Calculations on nitrogen vacancy near the SiO2/GaN(1-100) interface (1.8 Å into the GaN from interface 2, at a site bonded to 4 Ga) with TASK (remark: one site in one model; shallow levels aren't counted; the defect moves or rebonds away from this site; a charge may be bound only by the small cell) yield a stable charge with the Fermi level at the VBM of GaN of 3 e.